Compound & Symmetry & System & Method & Remark & Result \\
\hline
Al₄NiY & P2₁/m & neutral yttrium-site vacancy, 24-atom host supercell, chemical potentials taken from the elemental phases & PET-OMat-S (machine-learned potential) & - & defect formation energy 3.28 eV \\
RbAu3Si & R3m & - & HSEsol & - & calculated bandgap energy 0.23 eV \\
Pb₂SeSnTe₂ & P1 & - & HSE06 hybrid DFT & - & calculated largest spacing between adjacent energy levels near the Fermi level 0.542 eV; calculated electronic gap between occupied and empty levels 0.542 eV \\
Sb2Se3S & Cm & - & HSE06+D3 & - & calculated bandgap energy 1.47 eV \\
N₇NbTa₆ & Pm & hafnium atom occupying a tantalum lattice site (site 2 of 3), substituted fraction x = 1/12 & r2SCAN meta-GGA & - & unit-cell parameter a 5.103 Å; lattice parameter b 2.885 Å; length of lattice vector c 10.64 Å; average nearest-neighbor distance at the 6-coordinate dopant site 2.258 Å; volume change per atom 0.712 % \\
Ag₂O₂Pd & Immm & - & r2SCAN meta-GGA & - & calculated largest spacing between adjacent energy levels near the Fermi level 0.245 eV; calculated electronic gap between occupied and empty levels 0.245 eV \\
GdSI & - & sheet & DFT (PBEsol) & - & unit-cell parameter a 4.187 Å; lattice parameter b 5.326 Å; geometric thickness (center to center of the outermost atoms) 6.704 Å \\
Ag₄BiSn & F4̄3m & neutral hydrogen interstitial defect, 24-atom host supercell, chemical potentials taken from the elemental phases & HSE06 hybrid DFT & doubtful: it includes the strain energy of another functional's geometry & defect formation energy 0.58 eV \\
C₂HfNTi₂ & P3m1 & (112̄0)-oriented surface, film thickness 9.3 Å & rev-vdW-DF2 & - & electronic density of states near the Fermi level (within about 0.2 eV) 0.372 states/eV per atom \\
AlB2-type uranium diboride & - & - & AM05+U & - & electronic density of states near the Fermi level (within about 0.4 eV) 0.780 states/eV per atom \\
C₂NSi₃W₆ & P2 & - & DFT-LDA & doubtful: it includes the strain energy of another functional's geometry & ΔHf -0.08 eV/atom \\
Ca₂NPdRh & P4/mmm & neutral calcium on the palladium site, 40-site supercell & r2SCAN meta-GGA & - & maximum host-atom displacement Δr_max 0.225 Å \\
CaMgPd & Pnma & (100)-oriented surface, film thickness 14.5 Å & r2SCAN meta-GGA & - & electronic density of states near the Fermi level (within about 0.2 eV) 0.392 states/eV per atom \\
Ti2SnN & R3m & - & PET-MAD-S 1.6 (machine-learned potential) & - & minimum optical phonon frequency ω_min at the Γ point (imaginary modes negative) 96.37 cm^-1 \\
Co₅Ta₄ & I4/mmm & - & DFT (PBEsol) & - & minimum optical phonon frequency ω_min at the Γ point (imaginary modes negative) 84.29 cm^-1 \\
NbMoSn2S8 & Pmm2 & Ga substituting for Sn (site 2 of 2), 1 in 4 & HISS+SOC & - & electronic density of states near the Fermi level (within about 0.4 eV) 0.338 states/eV per atom \\
quartz (silicon dioxide) & P3₂21 & cadmium atom occupying a silicon lattice site, substituted fraction x = 1/18 & BEEF-vdW & - & net spin magnetic moment per cell 2.002 μ_B; maximum site-projected spin moment 0.330 μ_B \\
orthorhombic zinc germanium nitride & Pna2₁ & (010)-oriented surface, film thickness 12.8 Å & vdW-DF-cx & - & EA 4.18 eV \\
Bi₂InTe₄ & R3̄m & - & SCAN+rVV10 & doubtful: it includes the strain energy of another functional's geometry & ΔHf -0.18 eV/atom \\
Co₃Ge₂Sr & P6/mmm & aluminum atom occupying a germanium lattice site, substituted fraction x = 1/12 & HSE06 hybrid DFT & - & electronic density of states near the Fermi level (within about 0.4 eV) 0.381 states/eV per atom \\
K2GeF6 & Fm-3m & (110) surface, 8.7 Å film & HISS & - & calculated bandgap energy 9.64 eV \\
AgGaS₂ (silver thiogallate) & Pna2₁ & - & AK13 & - & hole effective mass (harmonic mean over directions) 0.888 m0 \\
Sb₄Se₃Te₃ & Immm & (010)-oriented surface, film thickness 12.1 Å & DFT (PBEsol) & - & surface energy 0.19 J/m² \\
RhTi & Cmcm & (001)-oriented surface, film thickness 8.5 Å & r2SCAN meta-GGA & - & surface energy 2.17 J/m² \\
IrP2 & P21/c & (010) surface, 11.6 Å film & r²SCAN+D3(BJ)-ATM & - & surface energy 2.11 J/m² \\
CuZr₈ & I4/mmm & (100)-oriented surface, film thickness 14.2 Å & HSE06 hybrid DFT & doubtful: it includes the strain energy of another functional's geometry & surface energy 1.82 J/m² \\
Pd5Au4Ag2 & P-1 & (100) surface, 9.5 Å film & DFT-LDA & doubtful: it includes the strain energy of another functional's geometry & surface energy 2.12 J/m² \\
AlCuTi & I4mm & gold atom occupying a copper lattice site, substituted fraction x = 1/9 & r2SCAN meta-GGA & - & unit-cell parameter a 2.853 Å; length of lattice vector c 10.69 Å; average nearest-neighbor distance at the 12-coordinate dopant site 2.751 Å; volume change per atom 1.643 % \\
La₂Sb & Pnma & (110)-oriented surface, film thickness 8.1 Å & r²SCAN+D4+SOC & - & electronic density of states near the Fermi level (within about 0.2 eV) 0.921 states/eV per atom \\
HfSe₆TaZr & R3 & 2D form, number of layers: 2 & DFT-LDA & - & electronic density of states near the Fermi level (within about 0.2 eV) 0.420 states/eV per atom \\
Rb₂SSb₂Se₃ & P1 & bromine atom occupying a selenium lattice site (site 2 of 3), substituted fraction x = 1/12 & HSE06 hybrid DFT & - & unit-cell parameter a 6.791 Å; lattice parameter b 7.057 Å; length of lattice vector c 7.139 Å; volume change per atom 0.074 % \\
InSn₄Sr & Immm & (010)-oriented surface, film thickness 10.5 Å & r2SCAN meta-GGA & doubtful: it includes the strain energy of another functional's geometry & surface energy 0.60 J/m² \\